First-principles data

Crystal; Symmetry; Case; Theory; Remark; Result
wurtzite AlN; P63mc; Mg on Al's site next to S on N's site, charge +1, spin 1/2, about Cs symmetry, nucleus: S with 3 Al at 2.19 to 2.22 Å and 1 Mg at 2.35 Å, part of the defect, 3.16 Å from the atom with the most spin; DFT-HSE06; the sign means little, as η is near 1; "quadrupole coupling constant (QCC) eQV_zz/h for sulfur-33 -3.76 MHz; EFG asymmetry parameter η 0.98"
monoclinic hafnium oxide; -; S_O-Cu_i pair, charge +2, spin 1/2, on the O site with 3 Hf at a mean 2.08 Å, about C1 symmetry, nucleus: S with 1 Cu at 2.25 Å and 3 Hf at 2.40 to 2.49 Å, part of the defect, 2.25 Å from the atom with the most spin; DFT-HSE06; -; "quadrupole coupling constant (QCC) eQV_zz/h for sulfur-33 -17.3 MHz; EFG asymmetry parameter η 0.36; net unpaired spin inside the atomic Voronoi polyhedron 0.134 electrons; PAW-sphere s spin population of the atom 0.004 electrons; PAW-sphere p spin population of the atom 0.093 electrons; atomic d spin population ρd (PAW sphere) -0.002 electrons"
diamond cubic Si; Fd-3m; S on Si's site next to Sn on Si's site, charge +1, spin 1/2, about C3v symmetry, nucleus: S with 3 Si at 2.41 to 2.42 Å and 1 Sn at 2.65 Å, part of the defect, 2.41 Å from the atom with the most spin; DFT-HSE06; probably depends on the cell's size; "quadrupole coupling constant (QCC) eQV_zz/h for sulfur-33 7.08 MHz; EFG asymmetry parameter η 0.00; net unpaired spin inside the atomic Voronoi polyhedron 0.044 electrons; PAW-sphere s spin population of the atom 0.053 electrons; PAW-sphere p spin population of the atom -0.018 electrons; atomic d spin population ρd (PAW sphere) 0.001 electrons"